Calculated properties

## RbIn3I4 in Cmmm
evGW@r2SCAN results
calculated bandgap: 3.2 eV

## Mg2C3 in Pnnm
MN12-L results
calculated bandgap: 2.0 eV

## Au6In5Bi in R32
PBEsol results
calculated bandgap: 0.0 eV

## TiPd2Ag4 in C2/m, -0.5% uniaxial strain parallel to [010]
OFR2 results
calculated bandgap: 0.0 eV

## Cd4SeSPo2 in Aem2
HISS results
calculated bandgap: 0.9 eV

## Ni7Cu2 in P-62m
PBEsol results
calculated bandgap: 0.0 eV

## SnGeO3 in R-3, +2% uniaxial strain parallel to [11-20]
PBEsol0 results
calculated bandgap: 3.4 eV

## Rb2CdGeTe4 in I-42m, using the Cs2CdGeTe4 cell parameters
HSE06 results
calculated bandgap: 1.7 eV

## CrTaNbN3 in P3m1
WC results
calculated bandgap: 0.0 eV

## C12H16CdN2O8 in C2/m
HSE06+D3(BJ) results
calculated bandgap: 4.9 eV

## Pt7Ni in Fm-3m
HSE06 results
calculated bandgap: 0.0 eV

## BaCa2ZnSnSiO8 in P3
HSE06 results
calculated bandgap: 4.6 eV

## Ti2BiSb3 in Fmm2, +1% biaxial strain in the (001) plane, other dimensions held
vdW-DF results
calculated bandgap: 0.0 eV

## HfZr2O in C2, at a pressure of 12 GPa
MGGAC results
calculated bandgap: 0.0 eV

## As2S2Se in R3m, +0.5% biaxial strain in the (0001) plane
DD-RSH-CAM results
calculated bandgap: 0.9 eV
experimental value: unstrained As2S2Se (amorphous): optical gap = 1.79 eV (298 K, photon energy where absorption coefficient is about 8 cm-1, optical transmission)

## Pb3Hg3S2Te4 in P4mm
r2SCAN results
calculated bandgap: 0.0 eV